First-principles data

We ran r2SCAN+rVV10 on HHgS (space group P21/c) and found that its valence-band separation Ev1 − Ev2 is 0.85 eV. We ran r2SCAN meta-GGA on BiF4Na (space group P4/mmm) and found that its valence-band separation Ev1 − Ev2 is 1.17 eV. When C16H21NOTi (space group P-1) is calculated with r2SCAN+rVV10, the valence-band separation Ev1 − Ev2 is 0.02 eV. When Rb3K4O2I3 (space group Immm) is calculated with r2SCAN+rVV10, the valence-band separation Ev1 − Ev2 is 0.03 eV. We ran r2SCAN meta-GGA on B24Be2C (space group C222) and found that its valence-band separation Ev1 − Ev2 is 0.00 eV. When Dy3S6Sm (space group P21/m) is calculated with r2SCAN meta-GGA, the valence-band separation Ev1 − Ev2 is 0.35 eV. When AgErP2Se6 (space group P-31c) is calculated with r2SCAN+rVV10, the valence-band separation Ev1 − Ev2 is 0.00 eV. When Li2O2 (space group R3m) is calculated with r2SCAN meta-GGA, the valence-band separation Ev1 − Ev2 is 0.00 eV. When LiNa3Se6Ti2 (space group C2/m) is calculated with r2SCAN meta-GGA, the valence-band separation Ev1 − Ev2 is 0.00 eV. We ran r2SCAN+rVV10 on CaBr2·H2O (space group Pnma) and found that its valence-band separation Ev1 − Ev2 is 0.00 eV. When BaCl8Fr6 (space group Fm-3m) is calculated with r2SCAN+rVV10, the valence-band separation Ev1 − Ev2 is 0.00 eV. When AsO4Sc (space group Cmcm) is calculated with r2SCAN meta-GGA, the valence-band separation Ev1 − Ev2 is 0.00 eV. When calcite-type BGaO3 is calculated with r2SCAN meta-GGA, the valence-band separation Ev1 − Ev2 is 0.00 eV. We ran r2SCAN+rVV10 on Ca4SSb2 (space group I4/mmm) and found that its valence-band separation Ev1 − Ev2 is 0.15 eV. When Ba3Bi3Sc (space group P21/c) is calculated with r2SCAN+rVV10, the valence-band separation Ev1 − Ev2 is 0.00 eV. When AgMoO5Tl (space group C2/c) is calculated with r2SCAN meta-GGA, the valence-band separation Ev1 − Ev2 is 0.01 eV. When C4H16B5NO11 (space group P1) is calculated with r2SCAN+rVV10, the valence-band separation Ev1 − Ev2 is 0.16 eV. We ran r2SCAN meta-GGA on Ca2N3Nb (space group Cmc21) and found that its valence-band separation Ev1 − Ev2 is 0.07 eV. When RbS2Sc (space group R-3m) is calculated with r2SCAN meta-GGA, the valence-band separation Ev1 − Ev2 is 0.00 eV. When C28H32O4S2 (space group P-1) is calculated with r2SCAN+rVV10, the valence-band separation Ev1 − Ev2 is 0.90 eV. When BaZn3Sn4O12 (space group Im-3) is calculated with r2SCAN meta-GGA, the valence-band separation Ev1 − Ev2 is 0.00 eV. We ran r2SCAN+rVV10 on C14H19IN2 (space group P-1) and found that its valence-band separation Ev1 − Ev2 is 0.00 eV. When Ga2Os (space group Fddd) is calculated with r2SCAN meta-GGA, the valence-band separation Ev1 − Ev2 is 0.36 eV. When Bi2MgO6Pb (space group R3) is calculated with r2SCAN meta-GGA, the valence-band separation Ev1 − Ev2 is 0.08 eV. We ran r2SCAN meta-GGA on zavaritskite (BiFO) (space group P4/nmm) and found that its valence-band separation Ev1 − Ev2 is 0.00 eV. We ran r2SCAN+rVV10 on C6H16B10 (space group P-1) and found that its valence-band separation Ev1 − Ev2 is 0.10 eV. When AsGaO3 (space group R3m) is calculated with r2SCAN meta-GGA, the valence-band separation Ev1 − Ev2 is 0.94 eV. When Ho2Rb3Se6Tb (space group C2/m) is calculated with r2SCAN+rVV10, the valence-band separation Ev1 − Ev2 is 0.00 eV. When BaGa4Se7 (space group Pc) is calculated with r2SCAN+rVV10, the valence-band separation Ev1 − Ev2 is 0.00 eV. We ran r2SCAN+rVV10 on As2BaSi (space group I-42d) and found that its valence-band separation Ev1 − Ev2 is 1.17 eV. We ran r2SCAN+rVV10 on C8H4N4S2 (space group P21/c) and found that its valence-band separation Ev1 − Ev2 is 0.01 eV. When HfS6Tb2Tl2 (space group C2/m) is calculated with r2SCAN+rVV10, the valence-band separation Ev1 − Ev2 is 0.66 eV.